DFT results

Ba2ThO4 (Pbam) by r2SCAN shifted to the HSE06 gap -> direct absorption edge (α = 1 μm⁻¹) 4.87 eV, calculated absorption onset energy minus bandgap 0.33 eV, direct absorption edge (α = 10 μm⁻¹) 5.39 eV, direct optical absorption coefficient α at λ = 589 nm 0.00 per μm, maximum theoretical PV efficiency for a 0.5-micrometer-thick absorber (direct absorption only) 0.0 %
rhombohedral Ca4CoO6 (R-3c, rhombohedral) by r2SCAN+U shifted to the HSE06 gap -> direct absorption edge (α = 1 μm⁻¹) 3.17 eV, calculated absorption onset energy minus bandgap 0.15 eV, direct absorption edge (α = 10 μm⁻¹) 3.35 eV, direct optical absorption coefficient α at λ = 589 nm 0.00 per μm, maximum theoretical PV efficiency for a 0.5-micrometer-thick absorber (direct absorption only) 3.0 %
monoclinic LaO6Sr2Ta (C2/m, monoclinic) by r2SCAN shifted to the HSE06 gap -> direct absorption edge (α = 1 μm⁻¹) 5.59 eV, calculated absorption onset energy minus bandgap 0.45 eV, direct absorption edge (α = 10 μm⁻¹) 5.92 eV, direct optical absorption coefficient α at λ = 589 nm 0.00 per μm, maximum theoretical PV efficiency for a 0.5-micrometer-thick absorber (direct absorption only) 0.0 %
monoclinic CeCl5Cs (C2/c, monoclinic) by r2SCAN+rVV10 shifted to the HSE06 gap -> direct absorption edge (α = 1 μm⁻¹) 3.00 eV, calculated absorption onset energy minus bandgap 0.08 eV, direct absorption edge (α = 10 μm⁻¹) 3.25 eV, direct optical absorption coefficient α at λ = 589 nm 0.00 per μm, maximum theoretical PV efficiency for a 0.5-micrometer-thick absorber (direct absorption only) 4.6 %
orthorhombic AlFeMgO4 (Imma, orthorhombic) by r2SCAN+U shifted to the HSE06 gap -> direct absorption edge (α = 1 μm⁻¹) 4.33 eV, calculated absorption onset energy minus bandgap 0.11 eV, direct absorption edge (α = 10 μm⁻¹) 4.70 eV, direct optical absorption coefficient α at λ = 589 nm 0.00 per μm, maximum theoretical PV efficiency for a 0.5-micrometer-thick absorber (direct absorption only) 0.0 %
orthorhombic CoK2S2 (Ibam, orthorhombic) by r2SCAN+rVV10 shifted to the HSE06 gap -> direct absorption edge (α = 1 μm⁻¹) 3.70 eV, calculated absorption onset energy minus bandgap 0.01 eV, direct absorption edge (α = 10 μm⁻¹) 3.71 eV, direct optical absorption coefficient α at λ = 589 nm 0.00 per μm, maximum theoretical PV efficiency for a 0.5-micrometer-thick absorber (direct absorption only) 0.5 %
orthorhombic Ag2Br3K (Pmmn, orthorhombic) by r2SCAN+rVV10 shifted to the HSE06 gap -> direct absorption edge (α = 1 μm⁻¹) 3.88 eV, calculated absorption onset energy minus bandgap 0.97 eV, direct absorption edge (α = 10 μm⁻¹) 4.64 eV, direct optical absorption coefficient α at λ = 589 nm 0.00 per μm, maximum theoretical PV efficiency for a 0.5-micrometer-thick absorber (direct absorption only) 0.5 %
monoclinic UO2(H2PO2)2·H2O (P21/c, monoclinic) by r2SCAN+rVV10 shifted to the HSE06 gap -> direct absorption edge (α = 1 μm⁻¹) 4.64 eV, calculated absorption onset energy minus bandgap 0.14 eV, direct absorption edge (α = 10 μm⁻¹) 4.86 eV, direct optical absorption coefficient α at λ = 589 nm 0.00 per μm, maximum theoretical PV efficiency for a 0.5-micrometer-thick absorber (direct absorption only) 0.0 %
monoclinic C6H6NO6P (P21, monoclinic) by r2SCAN+rVV10 shifted to the HSE06 gap -> direct absorption edge (α = 1 μm⁻¹) 3.75 eV, calculated absorption onset energy minus bandgap 0.00 eV, direct absorption edge (α = 10 μm⁻¹) 3.82 eV, direct optical absorption coefficient α at λ = 589 nm 0.00 per μm, maximum theoretical PV efficiency for a 0.5-micrometer-thick absorber (direct absorption only) 0.4 %
triclinic Nb2O11Sr6 (P1, triclinic) by r2SCAN shifted to the HSE06 gap -> direct absorption edge (α = 1 μm⁻¹) 5.27 eV, calculated absorption onset energy minus bandgap 0.21 eV, direct absorption edge (α = 10 μm⁻¹) 5.52 eV, direct optical absorption coefficient α at λ = 589 nm 0.00 per μm, maximum theoretical PV efficiency for a 0.5-micrometer-thick absorber (direct absorption only) 0.0 %
monoclinic Na2O7Sb4 (C2/c, monoclinic) by r2SCAN shifted to the HSE06 gap -> direct absorption edge (α = 1 μm⁻¹) 4.36 eV, calculated absorption onset energy minus bandgap 0.32 eV, direct absorption edge (α = 10 μm⁻¹) 4.61 eV, direct optical absorption coefficient α at λ = 589 nm 0.00 per μm, maximum theoretical PV efficiency for a 0.5-micrometer-thick absorber (direct absorption only) 0.0 %
trigonal lithium zirconium nitride (P-3m1, trigonal) by r2SCAN shifted to the HSE06 gap -> direct absorption edge (α = 1 μm⁻¹) 3.54 eV, calculated absorption onset energy minus bandgap 0.77 eV, direct absorption edge (α = 10 μm⁻¹) 3.65 eV, direct optical absorption coefficient α at λ = 589 nm 0.00 per μm, maximum theoretical PV efficiency for a 0.5-micrometer-thick absorber (direct absorption only) 0.8 %
orthorhombic C5H7BrO2 (P212121, orthorhombic) by r2SCAN+rVV10 shifted to the HSE06 gap -> direct absorption edge (α = 1 μm⁻¹) 5.52 eV, calculated absorption onset energy minus bandgap 0.24 eV, direct absorption edge (α = 10 μm⁻¹) 5.86 eV, direct optical absorption coefficient α at λ = 589 nm 0.00 per μm, maximum theoretical PV efficiency for a 0.5-micrometer-thick absorber (direct absorption only) 0.0 %
orthorhombic C16H16O7 (Fdd2, orthorhombic) by r2SCAN+rVV10 shifted to the HSE06 gap -> direct absorption edge (α = 1 μm⁻¹) 5.80 eV, calculated absorption onset energy minus bandgap 0.00 eV, direct absorption edge (α = 10 μm⁻¹) 5.96 eV, direct optical absorption coefficient α at λ = 589 nm 0.00 per μm, maximum theoretical PV efficiency for a 0.5-micrometer-thick absorber (direct absorption only) 0.0 %
trigonal Cl8CsIn3 (P-3m1, trigonal) by r2SCAN+rVV10 shifted to the HSE06 gap -> direct absorption edge (α = 1 μm⁻¹) 3.72 eV, calculated absorption onset energy minus bandgap 0.27 eV, direct absorption edge (α = 10 μm⁻¹) 4.06 eV, direct optical absorption coefficient α at λ = 589 nm 0.00 per μm, maximum theoretical PV efficiency for a 0.5-micrometer-thick absorber (direct absorption only) 0.5 %
monoclinic HoK3O8P2 (P21/m, monoclinic) by r2SCAN shifted to the HSE06 gap (remark: 4f levels left out) -> direct absorption edge (α = 1 μm⁻¹) 7.56 eV, calculated absorption onset energy minus bandgap 0.52 eV, direct absorption edge (α = 10 μm⁻¹) 7.95 eV, direct optical absorption coefficient α at λ = 589 nm 0.00 per μm, maximum theoretical PV efficiency for a 0.5-micrometer-thick absorber (direct absorption only) 0.0 %
triclinic C11H14N4 (P-1, triclinic) by r2SCAN+rVV10 shifted to the HSE06 gap -> direct absorption edge (α = 1 μm⁻¹) 4.40 eV, calculated absorption onset energy minus bandgap 0.02 eV, direct absorption edge (α = 10 μm⁻¹) 4.46 eV, direct optical absorption coefficient α at λ = 589 nm 0.00 per μm, maximum theoretical PV efficiency for a 0.5-micrometer-thick absorber (direct absorption only) 0.0 %
monoclinic CuF6FeTl (C2, monoclinic) by r2SCAN+U shifted to the HSE06 gap -> direct absorption edge (α = 1 μm⁻¹) 3.93 eV, calculated absorption onset energy minus bandgap 0.11 eV, direct absorption edge (α = 10 μm⁻¹) 5.71 eV, direct optical absorption coefficient α at λ = 589 nm 0.00 per μm, maximum theoretical PV efficiency for a 0.5-micrometer-thick absorber (direct absorption only) 0.1 %
tetragonal AcO8PaSi2 (I-4m2, tetragonal) by r2SCAN shifted to the HSE06 gap + SOC -> direct absorption edge (α = 1 μm⁻¹) 3.98 eV, calculated absorption onset energy minus bandgap 0.04 eV, direct absorption edge (α = 10 μm⁻¹) 4.16 eV, direct optical absorption coefficient α at λ = 589 nm 0.00 per μm, maximum theoretical PV efficiency for a 0.5-micrometer-thick absorber (direct absorption only) 0.0 %
orthorhombic CsF3OV (Pbam, orthorhombic) by r2SCAN+U shifted to the HSE06 gap -> direct absorption edge (α = 1 μm⁻¹) 4.34 eV, calculated absorption onset energy minus bandgap 0.00 eV, direct absorption edge (α = 10 μm⁻¹) 5.76 eV, direct optical absorption coefficient α at λ = 589 nm 0.00 per μm, maximum theoretical PV efficiency for a 0.5-micrometer-thick absorber (direct absorption only) 0.0 %
monoclinic F7SrTa (P21/m, monoclinic) by r2SCAN shifted to the HSE06 gap -> direct absorption edge (α = 1 μm⁻¹) 8.01 eV, calculated absorption onset energy minus bandgap 0.12 eV, direct absorption edge (α = 10 μm⁻¹) 8.34 eV, direct optical absorption coefficient α at λ = 589 nm 0.00 per μm, maximum theoretical PV efficiency for a 0.5-micrometer-thick absorber (direct absorption only) 0.0 %
orthorhombic BrClCsH (Ima2, orthorhombic) by r2SCAN+rVV10 shifted to the HSE06 gap -> direct absorption edge (α = 1 μm⁻¹) 6.02 eV, calculated absorption onset energy minus bandgap 0.16 eV, direct absorption edge (α = 10 μm⁻¹) 6.77 eV, direct optical absorption coefficient α at λ = 589 nm 0.00 per μm, maximum theoretical PV efficiency for a 0.5-micrometer-thick absorber (direct absorption only) 0.0 %
triclinic C14H34N4O4 (P-1, triclinic) by r2SCAN+rVV10 shifted to the HSE06 gap -> direct absorption edge (α = 1 μm⁻¹) 7.16 eV, calculated absorption onset energy minus bandgap 0.04 eV, direct absorption edge (α = 10 μm⁻¹) 7.20 eV, direct optical absorption coefficient α at λ = 589 nm 0.00 per μm, maximum theoretical PV efficiency for a 0.5-micrometer-thick absorber (direct absorption only) 0.0 %
orthorhombic B4O7Yb (Pmn21, orthorhombic) by r2SCAN shifted to the HSE06 gap -> direct absorption edge (α = 1 μm⁻¹) 5.29 eV, calculated absorption onset energy minus bandgap 0.35 eV, direct absorption edge (α = 10 μm⁻¹) 5.75 eV, direct optical absorption coefficient α at λ = 589 nm 0.00 per μm, maximum theoretical PV efficiency for a 0.5-micrometer-thick absorber (direct absorption only) 0.0 %